Calculations on a N–F defect pair (N<sub>O</sub>–F<sub>O</sub>) in bixbyite indium oxide (charge +1, spin 1/2, about C1 symmetry, nucleus: In with 1 N at 2.11 Å, 4 O at 2.16 to 2.19 Å and 1 F at 2.28 Å, 2.11 Å from the atom with the most spin) with PBEsol on HSE06 geometries (remark: the isotropic part lacks core polarization) yield an isotropic part of the ¹¹⁵In hyperfine interaction of -228 MHz and a ¹¹⁵In dipolar hyperfine coupling T (A∥ = A<sub>iso</sub> + 2T) of -2.48 MHz.
With DD-PBE0 on HSE06 geometries, we obtain for a vacancy–Si defect pair (V<sub>In</sub>–Si<sub>Ga</sub>) in IGZO in P2/m, no. 10 (Ga and Zn ordered in rows, charge -1, spin 1/2, on the In site with 6 O at a mean 2.19 Å, about C1 symmetry, nucleus: In with 6 O at 2.14 to 2.24 Å, 5.06 Å from the atom with the most spin) (remark: the isotropic part lacks core polarization) an isotropic part of the ¹¹⁵In hyperfine interaction of -4.96 MHz and a ¹¹⁵In dipolar hyperfine coupling T (A∥ = A<sub>iso</sub> + 2T) of 0.26 MHz.